Computed values

compound; symmetry; case; method; remark; result
body-centered cubic Ru; -; -; DFT-PBEsol; doubtful: the cell is unstable against strain in DFT; "elastic constant C11 56.69 GPa; elastic constant C12 449.5 GPa; elastic constant C44 195.3 GPa"
tetragonal SnPbO2; P4mm; -3% biaxial strain in the (001) plane; r²SCAN+rVV10; without LO-TO splitting; highest zone-center phonon frequency 510 cm-1
WFeB8; C2/m; -; PET-OMat-S (machine-learned potential); -; volume 8 Å³/atom
tetragonal ordered Cd0.5Hg0.5Se; P-4m2; -; DFT (LDA); doubtful; "shear modulus (Hill average) 11.12 GPa; Young's modulus (Hill average) 31.48 GPa; elastic constant C11 83.27 GPa; elastic constant C12 44.82 GPa; elastic constant C13 57.52 GPa; elastic constant C33 69.84 GPa"
NiAs-type MoN; P63/mmc; -4.5% uniaxial strain along [1-100], other dimensions held; DFT-PBE; without LO-TO splitting; highest zone-center phonon frequency 657 cm-1
monoclinic ordered Sn0.5Si0.5O2; P2_1; -; MACE-MPA-0 (machine-learned potential); without LO-TO splitting; highest zone-center phonon frequency 1037 cm-1
orthorhombic FeS2; Pnnm; on the lattice of FeSe2; DFT-r2SCAN; doubtful; mean electron effective mass 1.75 m_e
rock-salt RbBr; -; -; PW91+SOC; -; hole mass (harmonic mean over directions) 1.387 m_e
GeSi4C5; I-4m2; -; DFT (LDA); -; volume 11 Å³/atom
tetragonal CsCu4Se3; P4/mmm; on the lattice of CsAu4Se3; DFT (LDA); -; density of states at the Fermi level 0.463 states/eV per atom
tetragonal Be12Pt; I4/mmm; +2.25% uniaxial strain along [001]; CHGNet 0.3.0 (machine-learned potential); -; "energy relative to the unstrained cell 1.593 meV/atom; uniaxial stress, positive in tension 2.664 GPa"
InAl5As6; Pmm2; -; PET-MAD-S 1.6 (machine-learned potential); without LO-TO splitting; highest zone-center phonon frequency 379 cm-1
orthorhombic ZrTi2O6; C222; -; rigid-ion Morse (force field); -; volume 22 Å³/atom
trigonal ZrSSe; P3m1; -; rSCAN; -; calculated smallest direct gap 1.487 eV
orthorhombic ordered Ge0.8Si0.2; Imma; -; DFT-PBEsol; -; "lattice constant a 3.978 Å; lattice constant b 3.980 Å; lattice constant c 27.99 Å; density 4.774 g/cm³; mean distance to the nearest neighbour 2.426 Å; shortest distance from Si to its first shell of neighbours 2.381 Å"
tetragonal Co2ZrSi2; I4/mmm; -1.5% uniaxial strain along [001]; PET-OMAD-S (machine-learned potential); -; "energy relative to the unstrained cell 2.385 meV/atom; uniaxial stress, positive in tension -3.930 GPa"
cubic BaCl2; Fm-3m; +1.5% uniaxial strain along [001]; WC; -; hole mass (harmonic mean over directions) 1.146 m_e
CuAu-ordered GaP0.5As0.5; P-4m2; -; DFT-PBEsol; -; "shear modulus (Hill average) 48.01 GPa; Young's modulus (Hill average) 119.2 GPa; elastic constant C11 150.1 GPa; elastic constant C12 26.56 GPa; elastic constant C13 54.35 GPa"
CoPt; Pm-3m; -; EAM (force field); -; energy relative to the P4/mmm structure 43.47 meV/atom
tetragonal ordered Ga0.5Al0.5P; P-4m2; +0.5% biaxial strain in the (001) plane; DFT-PBE; -; "hole mass (harmonic mean over directions) 0.277 m_e; energy relative to the unstrained cell 0.369 meV/atom; mean in-plane stress, positive in tension 0.639 GPa"
tetragonal ThPd2Si2; I4/mmm; +0.8% biaxial strain in the (001) plane; DFT-r2SCAN; -; volume 18 Å³/atom
PtSSe; -; two-dimensional crystal; GFN1-xTB (tight binding); -; mean in-plane Young's modulus of the sheet 47.16 N/m
YAlSe3; R32; -; MACE-MPA-0 (machine-learned potential); -; volume 25 Å³/atom
monoclinic ZrSnSi2O8; Pm; -; MACE-MPA-0 (machine-learned potential); -; bulk modulus 215 GPa